Calculated properties

Cu3Au2 (I4/mmm, no. 139) was studied in optB86b-vdW, where its net magnetic moment μ equals 0.00 Bohr magnetons per atom.
Lu4Ni3Si2PI (P-6m2, no. 187) was studied in r2SCAN meta-GGA, where its net magnetic moment μ equals 0.00 Bohr magnetons per atom.
Within r2SCAN meta-GGA, Zn4SeS3 (P-43m) is found to have a net magnetic moment μ of 0.00 Bohr magnetons per atom.
Within OFR2, WPt (Pmma, no. 51) is found to have a net magnetic moment μ of 0.00 Bohr magnetons per atom.